First-principles data

bare GaN(10-10), recoil ejection of Ga from the surface, kick along the outward normal to the Ga atom, which has 3 Ga-N bonds to the surface and lies 0.26 Å below the highest atom, 0.99 nm² cell at 0 K / PBEsol on r²SCAN geometries (remark: not checked against measurements) / frozen-atom removal energy (to take neutral Ga far away with every atom frozen): 9.34 eV
monoclinic gallium oxide, C replacing O adjacent to Zn replacing Ga, charge 0, spin 1/2, on the Ga site with 4 O at a mean 1.84 Å and the O site with 3 Ga at a mean 1.87 Å, about C1 symmetry, nucleus: Ga with 3 O at 1.84 to 1.88 Å and 1 C at 1.99 Å, 1.99 Å from the atom with the most spin / PBEsol on HSE06 geometries / quadrupole coupling eQVzz/h of ⁶⁹Ga: -31.4 MHz / net spin on the atom (in its Voronoi cell): 0.021 electrons
gaseous ScH(tBu)2⁺, doublet, cation of: bis(tert-butyl)hydridoscandium / ωB97X-D3(BJ) / lowest Hirshfeld spin population on one tert-butyl ligand: 0.01 / highest Hirshfeld spin population on one tert-butyl ligand: 0.87
hydroxyl-covered (0001) face of alpha-Al₂O₃ bearing 15.3 bridged OH groups per square nanometre, surface O atom (bonded to H and 2 Al, and to B of the adsorbate; level with the adsorbate-free surface's top heavy atom) beside the adsorbed product of the step O-H* + O-BCl2* → (O)2BCl* + HCl (earlier: BCl3 binds at O-H and loses Cl as HCl), at a coverage of 0.73/nm² / PBEsol ΔSCF on r²SCAN+rVV10 geometries (remark: its lab check passed, but had no case like this; the product may have lower forms) / core-level O 1s binding energy (from the vacuum level of the adsorbate-free surface, calibrated to one measured line): 537.04 eV / core-level O 1s binding-energy shift (relative to the substrate's own line): 2.70 eV
reduced-density amorphous InGaZnO₄ (ρ = 5.24 g cm⁻³), In atom (bonded to 6 O; 3.79 Å from the defect) at interstitial H (charge +1; as a hydroxyl; nearest metals Zn at 2.5 Å, In at 2.7 Å, Zn at 3.0 Å, Zn at 3.1 Å and Ga at 3.4 Å) / r2SCAN meta-GGA (remark: not checked against measurements; a learned potential made the glass; includes a lasting rearrangement of the glass; without the cell's charged background, about 0.2 eV higher per unit of positive charge; with the core hole its sign may differ) / initial-state In 1s binding-energy shift (relative to its element's mean in the defect-free film): -0.70 eV / initial-state In 1s binding-energy shift (relative to the same atom without the defect): -0.16 eV
an extra Ni atom in amorphous SiOₓ with x = 1.5, charge +1, Fermi level at mid-gap, mean over cells' lowest sites / r2SCAN meta-GGA (remark: not checked against measurements; the glass is a bond-switching model) / solution energy (against bulk Ni): 2.72 eV / solution energy (against a free Ni atom): -1.87 eV
HfZrO4 (Pc), Si on Hf's site next to Sr on Hf's site, polar orthorhombic phase, Hf and Zr in alternate (001) planes, charge -1, spin 1/2, about C1 symmetry, nucleus: O with 1 O at 2.07 Å, 1 Hf at 2.14 Å and 2 Zr at 2.15 to 2.27 Å, with the most spin / DD-PBE0 on HSE06 geometries (remark: this charge is never the stable one) / isotropic ¹⁷O hyperfine coupling a: -75.2 MHz / axial ¹⁷O hyperfine coupling b (A∥ = a + 2b): -93.7 MHz / quadrupole coupling eQVzz/h of ¹⁷O: -9.42 MHz / net spin on the atom (in its Voronoi cell): 0.587 electrons
GaN (P63mc) at a doping level of 2.7×10²¹ cm⁻³ (6.25% substitution of Ga by B), regularly spaced neutral dopants, constrained to the pristine r2SCAN cell, no SO coupling / HSE06 on r²SCAN geometries (remark: this method missed its lab check) / calculated change in the band gap on doping (between the host-like band edges): -0.163 eV
α-cristobalite SiO2(101) with 4.9 single silanols per nm², band of the O-H stretch of hydrogen-bonded OH bonded to Si (the lower in wavenumber of 2 such; one mode per cell) at the reacting site before the step Zr-O-H* + HfCl4 → Zr-O-HfCl3* + HCl (earlier: ZrCl4 binds at O-H and loses Cl as HCl, then H2O replaces the grafted group's Cl with OH, releasing HCl (three times)), 1.6 nm² cell / DFT (PBEsol) (remark: not checked against measurements; rough, from few k-points) / infrared intensity (per cell, summed over both in-plane directions): 2600 km/mol
divanadium nitride (V₂N) (P3̄1m, trigonal), Ta impurity, chemical potentials bounded by the elemental phases or spontaneous vacancy formation, competing compounds not considered / RPBE on r²SCAN geometries (remark: not checked against measurements; this route is in doubt) / equilibrium activation energy of diffusion as an interstitial, from its most stable site (V-rich): 6.74 eV / equilibrium activation energy of diffusion as an interstitial, from its most stable site (N-rich): 8.01 eV
(001)-oriented polar orthorhombic Hf₀.₅Zr₀.₅O₂ (space group Pca2_1) between short-circuited (110)-oriented molybdenum electrodes, 8 cation planes thick, ordered alloy, bcc Mo strained to fit the film, abrupt single-domain model, polarization counted from cubic fluorite, with Zn in place of all the outermost cations and 1 O removed for each outermost cation at its top interface, at the top electrode / r²SCAN+rVV10 (remark: this method missed its lab check; includes any change in the interface's bonding) / change in the electron barrier on polarization switching (pointing away from the electrode minus toward it): 0.72 eV / effective screening length: 0.063 Å
gaseous [LiH]2, name: lithium hydride dimer / binary-encounter-Bethe (BEB) theory on G0W0 levels//ωB97X-D3(BJ) (remark: not checked against measurements) / electron energy at the peak of the ionization cross section: 41 eV